PET-OMAD, anharmonic (SCPH), on a structure that the potential relaxed and DFT didn't predicts that BaInReO6 [P-6c2] (temperature: 300) has a lowest static phonon frequency in the supercell at 300 K (SCPH, machine-learned potential) of 13 cm-1, a static frequency of the softest cell-doubling mode at 300 K (SCPH, machine-learned potential) of 13 cm-1, a σ^A (300 K, SCPH, MLIP, incl. zero-point motion) of 0.28, a vibrational free energy at 300 K from SCPH with a machine-learned potential of 21.9 meV per atom, a minimum T with no imaginary phonon modes (SCPH + MLIP) of 0.0 K and a σ^A (300 K, SCPH, MLIP, no zero-point motion) of 0.27.